Computed values

[r2SCAN on r2SCAN+rVV10 geometries] porous organosilicate glass (SiCOH) with two methyl groups to three Si (modelled as Si27C18O45H54), reaction Si-CH3 + HCl → Si-Cl + CH4 of one molecule with one Si-CH3 bond, at one 1.84 Å bond picked as typical, with the attacked Si bonded to 3 O and 1 C, and the leaving C to 3 H and 1 Si at angles of 111°, 111° and 112° to the bond (remark: the same calculation in r2SCAN+rVV10 missed its lab check on reaction energies; the glass is a bond-switching model): reaction energy (from the free gas and the empty glass, with the by-product removed to the gas, negative if favourable) = -1.12 eV
[ωB97M-V/SMD//B3LYP-D4] aqueous reaction in which a water molecule, assisted by NH₃, cleaves the Si-F bond of Si(OH)₃-F, with 3 extra explicit water molecules and 1 M etchant, via an associative route (remark: this method missed its lab check): electronic energy of the reactant complex relative to the separated reactants = -62.6 kJ/mol, electronic energy of the first transition state relative to the separated reactants (Si-O forms) = -34.0 kJ/mol, electronic energy of the first intermediate relative to the separated reactants (adduct) = -45.5 kJ/mol, electronic energy of the second transition state relative to the separated reactants (H transfer) = -41.9 kJ/mol, electronic energy of the second intermediate relative to the separated reactants (adduct) = -69.1 kJ/mol, electronic energy of the third transition state relative to the separated reactants (Si-F breaks) = -45.1 kJ/mol
[PBEsol ΔSCF on r2SCAN+rVV10 geometries] adsorbate-free (111) surface of CoSi₂ with Si/Co/Si as its top three atomic layers, surface Si atom (bonded to H, 3 Co and 3 Si, and to Si of the adsorbate; 0.1 Å below the adsorbate-free surface's top heavy atom) beside reacted SiH2Cl2 (split into ClH2Si (on Co and Si) and Cl (on Co and Si)), at a coverage of 0.91/nm² (remark: its lab check passed, but had no case like this; other products may be lower): core-level Si 2p3/2 binding energy (from the Fermi level, calibrated to one measured line) = 99.59 eV, core-level Si 2p3/2 binding-energy shift (relative to the substrate's own line) = 0.01 eV
[rev-vdW-DF2] one Au atom on a perfect, vacancy-free 1H-TaS₂ ML sheet (freestanding), activated state for permeation through the membrane: deformation energy of the sheet = 5.10 eV
[HSE06 on r2SCAN geometries] amorphous In-Zn oxide (In:Zn = 1:3), O atom (neighbours Zn at 1.94 Å (which has 4 O), Zn at 1.97 Å (4 O), Zn at 2.00 Å (4 O), In at 2.21 Å (4 O); 2.72 Å from the defect) at an O vacancy (charge +1; the missing O was bonded to 2 In and 2 Zn; nearest metals In at 1.8 Å, Zn at 2.3 Å, In at 2.6 Å, Zn at 3.2 Å and Zn at 3.3 Å) (remark: a learned potential made the glass; it may ionize in a larger cell; this form is never the stable one in HSE06): net s spin on the atom (in its PAW sphere) = 0.007 electrons, net p spin on the atom (in its PAW sphere) = 0.056 electrons
[PBE0-D3(BJ)/SMD//B3LYP-D4] the aqueous cleavage of the Si-N bond of Si(CH3)3-NHSiH3 (a cluster model of SiCN) by OH⁻, 3 further explicit waters, etchant at 1 mol/L, associative path (remark: this method missed its lab check; ωB97M-V's Si-N barriers are far below those from measured etch rates): Gibbs energy barrier at 25 °C (largest rise from the reactants or any minimum reached first) = 96.9 kJ/mol, log10 of the Eyring rate per bond in s⁻¹ (25 °C, 1 mol/L of etchant) = -4.2
[HSE06-D3(BJ)//r2SCAN+rVV10] β-phase Si₃N₄ (0001) surface functionalized with fluorine at 6.0 atoms/nm² and NH at 6.0 groups/nm², etch step (*N)2(*NH)SiF + CHF3(g) → (*N)2SiF2···*NH(CHF2) (CHF3 adding across the Si-N back bond (to *NH)), in-plane cell area of 1.50 nm² (remark: one edge is a state of the slab's back): theoretical gap of the thin slab with its surface states (before the step) = 4.98 eV, highest occupied level of the slab (before the step, relative to vacuum) = -6.93 eV, lowest unoccupied level of the slab (before the step, relative to vacuum) = -1.95 eV, theoretical gap of the thin slab with its surface states (at the transition state) = 2.87 eV, theoretical gap of the thin slab with its surface states (with the products adsorbed) = 4.99 eV
[r2SCAN+rVV10] a free-standing (10-10) film of 6 cation layers cut from wurtzite (P63mc) ZnO, at +2% biaxial strain, bare (remark: not checked against measurements): mean bond length in cation layer 1 (counted from the surface, mean of both faces) = 1.932 Å, mean bond length in cation layer 2 (counted from the surface, mean of both faces) = 1.980 Å, mean bond length in cation layer 3 (counted from the surface, mean of both faces) = 1.980 Å
[r2SCAN-D4//PBE0-D3(BJ)] gas-phase reaction Nb(NtBu)(OiPr)3 → Nb(NtBu)H(OiPr)2 + Me2CO (remark: not checked against measurements): reaction enthalpy at 298 K = 199.2 kJ/mol
[r2SCAN ΔSCF on r2SCAN+rVV10 geometries] 0.5 ML O(3-fold hollow)/Mo(110)-(2×1), surface Mo atom (bonded to O and 10 Mo, and to F of the adsorbate; 1.1 Å below the adsorbate-free surface's top heavy atom; one of 4 alike) beside reacted SF6 (split into F3S (on O) and 3 × F (on Mo)), at a coverage of 0.89/nm² (remark: its lab check passed, but had no case like this; other products may be lower): core-level Mo 3d5/2 binding energy (from the Fermi level, calibrated to one measured line) = 228.33 eV, core-level Mo 3d5/2 binding-energy shift (relative to the substrate's own line) = 0.44 eV, initial-state part of the Mo 3d5/2 shift (relative to the substrate's own line) = 0.49 eV, final-state (screening) part of the Mo 3d5/2 shift (relative to the substrate's own line) = -0.05 eV
[LAK on r2SCAN geometries] amorphous In-Ga-Zn oxide (In:Ga:Zn = 5:1:3), O atom (bonded to 3 In and 1 Zn; 2.46 Å from the defect) at an O vacancy (charge +2; the missing O was bonded to 4 In; nearest metals In at 2.2 Å, In at 2.4 Å, In at 2.4 Å, In at 2.4 Å and Zn at 3.6 Å) (remark: such values missed their lab check; a learned potential made the glass; the sign means little, as η is near 1): quadrupole coupling C_Q of ¹⁷O = -2.70 MHz
[ωB97M-V/C-PCM//B3LYP-D4] hydrolysis of the Si–O bond of Si(OH)F₂-OH in aqueous solution, microsolvated by 3 additional waters, in pure water, associative channel (remark: this method missed its lab check; the change with temperature is unreliable; a lower path may exist): log10 of the Eyring rate per bond in s⁻¹ (80 °C, in pure water) = 0.4, log10 of the Eyring rate per bond in s⁻¹ (160 °C, in pure water) = 1.1
[r2SCAN with a full core hole] amorphous multicomponent oxide with In, Ga and Zn cations in a mole ratio of 5:1:6, O atom (of a hydroxyl; neighbours In at 2.16 Å (which has 6 O), Zn at 2.16 Å (5 O), Zn at 2.18 Å (5 O); H at 0.966 Å; 0.97 Å from the defect) at interstitial H (charge +1; as a hydroxyl; nearest metals Zn at 2.6 Å, Zn at 2.6 Å, In at 2.6 Å, Zn at 2.8 Å and Zn at 2.8 Å), spectral broadening 1 eV, measured ZnO peak used as the energy calibration standard (remark: such values missed their lab check; a learned potential made the glass; includes a lasting rearrangement of the glass): onset of the O K-edge absorption (where the cross-section reaches 0.25 Mb) = 532.88 eV, centroid of the O K-edge absorption (over 528 to 548 eV) = 539.37 eV, peak energy of the O K-edge absorption (1st of 2 peaks) = 535.0 eV, peak energy of the O K-edge absorption (2nd of 2 peaks) = 538.5 eV
[r2SCAN+rVV10//rev-vdW-DF2] Rh(211) surface with adsorbed Rh(acac)3, acac: acetylacetonate (remark: the same calculation in rev-vdW-DF2 missed its lab check on binding energies; the slab's lower magnetic state isn't used): harmonic free energy of adsorption at 10 Pa (200 °C) = -1.85 eV, harmonic free energy of adsorption at 10 Pa (300 °C) = -1.50 eV, harmonic free energy of adsorption at 10 Pa (400 °C) = -1.16 eV
[r2SCAN+rVV10] N,N'-dimethyl-2,4-pentanediimine (enamine) adsorbed on bare Cu(111), molecularly adsorbed at 1.14 per nm²: net Bader charge on the adsorbate = 0.00 e, work function change on adsorption = -2.00 eV
[r2SCAN+rVV10] initially bare amorphous InGaZnO₄ slab with 3.4 O/nm² removed and 2 Cl added in place of each, cell area 1.16 nm² (remark: a rebuilt layer, which a real surface needn't reach; from a provisional projection; one patch of a glass that a learned potential made): mean Cl-Ga ICOHP (added Cl bonded to 1 Ga) = -7.10 eV, mean Cl-Ga bond order ICOBI (added Cl bonded to 1 Ga) = 0.89
[DFT-r2SCAN] amorphous multicomponent oxide with In, Ga and Zn cations in a mole ratio of 1:1:2, Ga atom (neighbours O at 1.83, 1.85 and 1.88 Å; nearest metal Ga at 2.97 Å; 1.94 Å from the defect) with the most spin in its sphere at an O vacancy (charge +1; the missing O was bonded to 1 Ga and 2 Zn; nearest metals Ga at 1.9 Å, Zn at 2.1 Å, Zn at 2.5 Å, Zn at 3.2 Å and Ga at 3.3 Å) (remark: a learned potential made the glass; this form is never the stable one in HSE06): net s spin on the atom (in its PAW sphere) = 0.098 electrons, net p spin on the atom (in its PAW sphere) = 0.106 electrons, net d spin on the atom (in its PAW sphere) = 0.005 electrons
[DFT-PBEsol] Al5W (P6322), antisite disorder, long-range order parameter -0.01, where 1 is ordered and 0 random (remark: a cell changed shape, which a film might not allow): root-mean-square displacement of the atoms from their lattice sites = 0.12 Å, largest principal strain against the perfect crystal at equal volume (in any cell, uncertain by up to 2 points) = 3.6 %
[LAK] LaRhGe₃ (I4mm), structure optimized with r2SCAN: mean Fermi velocity = 6.68 ×10⁵ m/s
[harmonic transition-state theory on optB88-vdW//rev-vdW-DF2] forward step Al(N(CH₃)₃)* → Al* + N(CH₃)₃* on the mixed Al/Sc-terminated Al₃Sc(111) surface (remark: the same calculation in rev-vdW-DF2 missed its lab check on barriers): log10 of the forward rate constant in s⁻¹ (200 °C) = 7.6, log10 of the forward rate constant in s⁻¹ (300 °C) = 8.6, log10 of the forward rate constant in s⁻¹ (400 °C) = 9.4, log10 of the backward rate constant in s⁻¹ (300 °C, per site at unit coverages) = 8.6
[r2SCAN+rVV10] a 6-atom Pd cluster on bare WC(0001), ending in W, lowest flat-lying form: shortest Pd-Pd distance within the cluster = 2.86 Å, shortest distance to a surface W atom = 2.59 Å, net Bader charge on the cluster = -2.89 e, net Hirshfeld spin moment on the cluster = 0.0 μB, adhesion energy against the free cluster frozen in this shape (positive if bound) = 21.42 eV
[r2SCAN + transition-state theory with r2SCAN vibrations] single Al vacancy at the mixed Al/Rh-terminated RhAl(211) surface (CsCl type), without surface reconstruction (remark: this method missed its lab check on pure metals' adatoms; this ideal face wouldn't be stable in equilibrium): log10 of the defect's own diffusion coefficient in cm²/s at 300 °C (across [01-1]) = -25.9, log10 of the surface mass-transport diffusivity δD in cm³/s at 100 °C (across [01-1], stoichiometric crystal) = -63.6, log10 of the surface mass-transport diffusivity δD in cm³/s at 300 °C (across [01-1], stoichiometric crystal) = -44.1, log10 of the surface mass-transport diffusivity δD in cm³/s at 400 °C (across [01-1], stoichiometric crystal) = -38.7
[r2SCAN-D4//ωB97X-D3(BJ)] gas-phase dissociative ionization e⁻ + Te(iPr)Cl → Te(iPr) + Cl⁺ + 2 e⁻ (remark: not checked against measurements; a structure keeps a stray imaginary mode): thermochemical threshold energy at 0 K = 15.72 eV
[r2SCAN+rVV10//rev-vdW-DF2] ligand-dissociation step Ru(cyclo[CCHCHCHCH])(C₂H₅)(CO)₂* ⟶ Ru(C₂H₅)(CO)₂* + cyclo[CCHCHCHCH]* at the Ru(0001) surface (remark: the same calculation in rev-vdW-DF2 missed its lab check; a ligand is bound by another atom than usual): activation barrier from the adsorbed reactant = 1.18 eV